Calculations on I4/m Ti5Se4(100) on Pnma SrV2O6(001) with r2SCAN+rVV10 (remark: this method failed a lab check: work of separation) yield an interfacial work of separation of 1.08 J m⁻².
With r2SCAN+rVV10, we obtain for the Co$_{2}$FeAl(111)/LaNbO$_{4}$(22$\bar{1}$) interface a d$_{min}$ (film–substrate) of 1.75 Å and an interface dipole barrier of 0.568 eV.